Calculated properties

When CaAg₃Al₃ (P2₁/m, No. 11) is calculated with r²SCAN, the imaginary part of the interband dielectric function at 0.5 eV is 83, the imaginary part of the interband dielectric function at 0.75 eV is 38, the imaginary part of the interband dielectric function at 1 eV is 25, the imaginary part of the interband dielectric function at 1.25 eV is 20, the imaginary part of the interband dielectric function at 1.5 eV is 23 and the imaginary part of the interband dielectric function at 2 eV is 28.